{"formula": "hydroxylated anatase TiO2(001), with 4.7 terminal OH per nm²", "case": "reaction O-TiF3* + H2O → O-TiF2(OH)* + HF (co-reactant's ligand exchange; following O-H* + TiF4 → O-TiF3* + HF; the grafted Ti is bonded to one O and one OH of the surface), 1.28 nm² cell", "xc": "rev-vdW-DF2//r2SCAN+rVV10", "remark": "r2SCAN+rVV10 missed its lab check on barriers", "energy barrier measured from the adsorbed state [eV]": 0.74, "apparent activation energy (TS relative to the separated reactants) [eV]": 0.16, "reverse barrier from the adsorbed products [eV]": 0.09, "overall energy barrier including desorption (largest rise from any state to a later one) [eV]": 1.02}
{"formula": "F-terminated α-quartz SiO2(0001) (9.7 F/nm²)", "case": "etch step (*O)SiF3 + ClF3(g) → *OClF2 + SiF4(g) (ClF3 breaking the last Si-O back bond; once the site has reacted with 1 HF), 1.44 nm² cell", "xc": "RPBE//r2SCAN+rVV10", "remark": "r2SCAN+rVV10 missed its lab check on barriers; a higher saddle may lie on the way; a lower path may exist; the saddle covers only a later part of the step", "activation energy Ea with respect to the adsorbed reactant state [eV]": 2.54, "E(TS) − E(separated reactants) [eV]": 2.74, "overall energy barrier (largest increase from any state to a subsequent one, including desorption) [eV]": 2.74}
{"formula": "Cl-terminated Si0.5Ge0.5(100)-(2×1) with one Cl per dimer atom", "case": "etch step (*Ge)2SiCl2 → the surface without it + SiCl2(g) (SiCl2 leaving; once the site has reacted with 1 HCl), at the Si that starts bonded to Cl at 2.05, Cl at 2.07, Ge at 2.40 and Ge at 2.41 Å, whose 2.41 Å bond breaks, whose 2.40 Å bond breaks, 1.22 nm² cell", "xc": "HSE06-D3(BJ)//r2SCAN+rVV10", "remark": "r2SCAN+rVV10 missed its lab check on barriers; includes the strain of a crowded layer; one random arrangement of the alloy; the saddle may be that of another motion", "reaction barrier [eV]": 1.95, "reverse barrier from the adsorbed products [eV]": 0.05, "overall energy barrier (largest increase from any state to a subsequent one, including desorption) [eV]": 2.82}
{"formula": "bare (111)B face of InAs reconstructed with 2×2 periodicity", "case": "reaction Ga(CH3)3(g) → Ga(CH3)2* + CH3* (dissociative adsorption) at two atoms of one trimer (bare As and bare As), 1.92 nm² cell", "xc": "r2SCAN+rVV10", "remark": "this method missed its lab check on barriers", "energy barrier measured from the adsorbed state [eV]": 1.52, "apparent activation energy (TS relative to the separated reactants) [eV]": 0.89, "energetic span of the reaction path (largest rise from any state to a later one) [eV]": 1.52}
{"formula": "H-passivated AlN(000-1)", "case": "reaction GaH(g) + H* → GaH2* (insertion in a surface bond) at a surface N atom, H on three top atoms in four, 1.00 nm² cell", "xc": "r2SCAN+rVV10", "remark": "not checked against measurements", "energy barrier measured from the adsorbed state [eV]": 1.26, "apparent activation energy (TS relative to the separated reactants) [eV]": -0.31, "reverse barrier [eV]": 1.51}
{"formula": "hydroxylated α-Al2O3(0001), with 5.1 terminal OH and 5.1 bridging OH per nm²", "case": "reaction O-H* + GaMe3 → O-GaMe2* + CH4 (first ligand exchange), 1.37 nm² cell", "xc": "HSE06-D3(BJ)//r2SCAN+rVV10", "remark": "r2SCAN+rVV10 missed its lab check on barriers", "reaction barrier with respect to the adsorbed initial state [eV]": 0.80, "ΔE‡ relative to separated reactants [eV]": -0.17, "reverse barrier from the adsorbed products [eV]": 1.80}
{"formula": "2×1-reconstructed Ge(001), otherwise Cl-terminated", "case": "reaction Si3H8(g) → SiH(SiH3)2* + H* (dissociative adsorption) at the two atoms of one dimer (bare Ge and bare Ge), 2.56 nm² cell", "xc": "HSE06-D3(BJ)//r2SCAN+rVV10 with a ωB97M-V cluster correction", "remark": "r2SCAN+rVV10 missed its lab check on barriers", "energy barrier measured from the adsorbed state [eV]": 0.75, "apparent activation energy (TS relative to the separated reactants) [eV]": -0.24, "reverse barrier [eV]": 1.75, "energetic span of the reaction path (largest rise from any state to a later one) [eV]": 0.75}
{"formula": "InGaZnO4 with an amorphous structure", "case": "reaction Ga-O + NH3 → Ga-NH2 + H-O of one molecule with one Ga-O bond, at one 1.84 Å bond picked as typical, with the attacked Ga bonded to 4 O, and the leaving O to 2 Ga and 1 Zn at angles of 111° and 113° to the bond", "xc": "r2SCAN+rVV10", "remark": "barely checked against measurements; a learned potential made the glass; other bonds change too; probably about 0.2 eV too low, to judge by coupled cluster on molecules; the search is unsure in glasses with a metal; includes the molecule's move from another atom, where it may react more easily; the attacked bond doesn't fully break", "barrier to reaction from the molecule's energetically most favourable state beside the bond [eV]": 1.54}
{"formula": "amorphous SiOCN with 11% H (modelled as Si40O40N18C10H14)", "case": "reaction Si-N + CH3OH → Si-OCH3 + H-N of one molecule with one Si-N bond, at the bond with the lowest transition state found", "xc": "r2SCAN+rVV10", "remark": "barely checked against measurements; the glass is a bond-switching model; probably about 0.2 eV too low, to judge by coupled cluster on molecules; the attacked bond doesn't fully break", "barrier to reaction from the molecule's energetically most favourable state beside the bond [eV]": 0.85}
{"formula": "OH-passivated Si(111) with one OH per outermost Si atom", "case": "etch step (*Si)3Si(OH) + H2O(g) → (*Si)2Si(OH)2 + *SiH (H2O breaking the Si-Si back bond), 1.15 nm² cell", "xc": "HSE06-D3(BJ)//r2SCAN+rVV10", "remark": "r2SCAN+rVV10 missed its lab check on barriers", "activation energy Ea with respect to the adsorbed reactant state [eV]": 2.02, "E(TS) − E(separated reactants) [eV]": 1.22, "reverse barrier [eV]": 1.54}
{"formula": "Au(111) clean surface", "case": "reaction N2H4 → NHNH2* + H* (dissociative adsorption), 1.16 nm² cell", "xc": "RPBE//r2SCAN+rVV10", "remark": "r2SCAN+rVV10 missed its lab check on barriers", "Ea, largest rise from a local minimum to a saddle point [eV]": 1.66, "apparent activation energy (TS relative to the separated reactants) [eV]": 1.58, "barrier of the reverse reaction, largest rise from a local minimum to a saddle point [eV]": -0.04, "energetic span of the reaction path (largest rise from any state to a later one) [eV]": 1.70}
{"formula": "F/NH-terminated β-Si3N4(0001) (6.0 F/nm², 6.0 NH/nm²)", "case": "etch step (*N)2(*NH)SiF + HF(g) + NH3(g) → (*N)(*NH)SiF2 + *NH + NH3(g) (HF breaking the Si-N back bond (to *N), with NH3 as the proton's relay), 1.50 nm² cell", "xc": "r2SCAN+rVV10", "remark": "this method missed its lab check on barriers", "activation energy Ea with respect to the adsorbed reactant state [eV]": 1.22, "E(TS) − E(separated reactants) [eV]": -0.05}
{"formula": "GeS2 with an amorphous structure", "case": "reaction Ge-S + HCl → Ge-Cl + H-S of one molecule with one Ge-S bond, at one 2.35 Å bond picked for a low transition state, with the attacked Ge bonded to 2 S, and the leaving S to 2 Ge at an angle of 83° to the bond", "xc": "PBE0-D3(BJ) on r2SCAN+rVV10 geometries", "remark": "barely checked against measurements; a learned potential made the glass; probably about 0.2 eV too low, to judge by coupled cluster on molecules; next to no barrier is left with zero-point energy; the attacked bond doesn't fully break", "barrier to reaction from the molecule's energetically most favourable state beside the bond [eV]": 0.11}
{"formula": "hydroxylated h-La2O3(0001) with 10.0 OH/nm²", "case": "reaction O-ZrCl3* + H2O → O-ZrCl2(OH)* + HCl (co-reactant's ligand exchange; following O-H* + ZrCl4 → O-ZrCl3* + HCl; the grafted Zr is bonded to one O and two OH of the surface), 1.20 nm² cell", "xc": "RPBE//r2SCAN+rVV10", "remark": "r2SCAN+rVV10 missed its lab check on barriers; the barrier may be largely the molecule's release from another site", "energy barrier measured from the adsorbed state [eV]": 0.98, "apparent activation energy (TS relative to the separated reactants) [eV]": 0.58, "activation energy of the reverse reaction starting from an intermediate [eV]": 0.21, "overall energy barrier including desorption (largest rise from any state to a later one) [eV]": 0.98}
{"formula": "amorphous Si40O70 (SiOₓ, x = 1.75)", "case": "reaction Si-O + H2 → Si-H + H-O of one molecule with one Si-O bond, at the bond with the lowest transition state found", "xc": "rev-vdW-DF2 on r2SCAN+rVV10 geometries", "remark": "barely checked against measurements; the glass is a bond-switching model; probably about 0.2 eV too low, to judge by coupled cluster on molecules", "barrier to reaction from the molecule's energetically most favourable state beside the bond [eV]": 1.94}
{"formula": "hydroxylated monoclinic HfO2(-111), with 2.3 terminal OH and 2.3 bridging OH per nm²", "case": "reaction CoCp(CO)2 → Co(C5H5)(CO)* + CO (neutral ligand's displacement), 1.31 nm² cell", "xc": "rev-vdW-DF2//r2SCAN+rVV10", "remark": "not checked against measurements; a spin crossing wasn't calculated; its electronic state is in doubt; the barrier may be largely the molecule's release from another site", "energy barrier measured from the adsorbed state [eV]": 1.52, "apparent activation energy (TS relative to the separated reactants) [eV]": 0.75, "reverse barrier from the adsorbed products [eV]": 0.39}
{"formula": "hydroxylated In2O3 (bixbyite) (111), 3.4 bridging OH/nm^2", "case": "reaction O-InMe2* + H2O2 → O-InMe(OMe)* + H2O (oxidant's insertion; following O-H* + InMe3 → O-InMe2* + CH4; the grafted In is bonded to one O and one OH of the surface), 1.78 nm² cell", "xc": "RPBE//r2SCAN+rVV10", "remark": "not checked against measurements; a higher saddle may lie on the way; a lower path may exist; other bonds change too; the barrier may be largely the molecule's release from another site", "energy barrier measured from the adsorbed state [eV]": 1.32, "apparent activation energy (TS relative to the separated reactants) [eV]": 0.65, "barrier of the reverse reaction, largest rise from a local minimum to a saddle point [eV]": 3.68}
{"formula": "(100) HfF4", "case": "ligand transfer F* + Al(C2H5)3 → C2H5* + AlF(C2H5)2, which hands C2H5 to a top Hf atom (originally bonded to 6 F), 1.52 nm² cell", "xc": "r2SCAN+rVV10", "remark": "this method missed its lab check on barriers; a higher saddle may lie on the way", "energy barrier from the adsorbed state [eV]": 0.26, "energy of the transition state relative to the isolated reactants [eV]": -1.52, "activation energy of the reverse reaction, measured from an intermediate [eV]": 0.52, "overall barrier including desorption (largest rise from any state to a later one) [eV]": 2.13}
{"formula": "hydroxylated m-ZrO2(-111) (2.3 terminal OH, 2.3 bridging OH and 2.3 H2O per nm²)", "case": "reaction O-H* + ZnEt2 → O-ZnEt* + C2H6 (first ligand exchange), 1.33 nm² cell", "xc": "RPBE//r2SCAN+rVV10", "remark": "r2SCAN+rVV10 missed its lab check on barriers; other bonds change too", "energy barrier measured from the adsorbed state [eV]": 0.32, "apparent activation energy (TS relative to the separated reactants) [eV]": 1.34, "reverse barrier from the adsorbed products [eV]": 1.34, "overall energy barrier including desorption (largest rise from any state to a later one) [eV]": 1.34}
{"formula": "clean GaAs(111)A-2×2", "case": "reaction PH3(g) → PH2* + H* (dissociative adsorption; PH2 goes to the Ga atom and H to the As atom) at two bonded surface atoms (bare Ga and bare As), 1.66 nm² cell", "xc": "r2SCAN+rVV10", "remark": "this method missed its lab check on barriers", "energy barrier measured from the adsorbed state [eV]": 1.21, "apparent activation energy (TS relative to the separated reactants) [eV]": 0.67, "reverse barrier [eV]": 0.99}
{"formula": "β-ZrF4(100)", "case": "ligand transfer F* + In(CH3)3 → CH3* + InF(CH3)2, which hands CH3 to a top Zr atom (originally bonded to 6 F), 1.54 nm² cell", "xc": "RPBE//r2SCAN+rVV10", "remark": "r2SCAN+rVV10 missed its lab check on barriers; a lower path may exist", "energy barrier from the adsorbed state [eV]": 0.61, "energy of the transition state relative to the isolated reactants [eV]": 0.74, "reverse barrier from the adsorbed products [eV]": 0.10}
{"formula": "GaN(10-10) surface passivated with one fluorine atom on every top-layer gallium and one hydrogen atom on every top-layer nitrogen", "case": "etch step *GaF + *NH + HF(g) + H2O(g) → *GaF-F + *NH-H + H2O(g) (HF splitting its H-F bond over GaF and NH, with H2O as the proton's relay), 0.99 nm² cell", "xc": "HSE06-D3(BJ)//r2SCAN+rVV10", "remark": "not checked against measurements; a higher saddle may lie on the way; the saddle covers only a later part of the step", "activation energy Ea with respect to the adsorbed reactant state [eV]": 1.95, "E(TS) − E(separated reactants) [eV]": 0.69, "overall energy barrier (largest increase from any state to a subsequent one, including desorption) [eV]": 2.18}
{"formula": "amorphous As2Se3", "case": "reaction As-Se + NH3 → As-NH2 + H-Se of one molecule with one As-Se bond, at the bond with the lowest transition state found", "xc": "PBE0-D3(BJ) on r2SCAN+rVV10 geometries", "remark": "barely checked against measurements; a learned potential made the glass; probably about 0.2 eV too low, to judge by coupled cluster on molecules", "barrier to reaction from the molecule's energetically most favourable state beside the bond [eV]": 0.97}
{"formula": "Mo(110) clean surface", "case": "reaction Cu(acac)2 → Cu(acac)* + acac* (dissociative adsorption), 1.12 nm² cell", "xc": "rev-vdW-DF2//r2SCAN+rVV10", "remark": "r2SCAN+rVV10 missed its lab check on barriers; a higher saddle may lie on the way; a lower path may exist; crowded by its periodic images; the saddle covers only a later part of the step; the saddle may be that of another motion", "energy barrier measured from the adsorbed state [eV]": 0.28, "energetic span of the reaction path (largest rise from any state to a later one) [eV]": 0.28}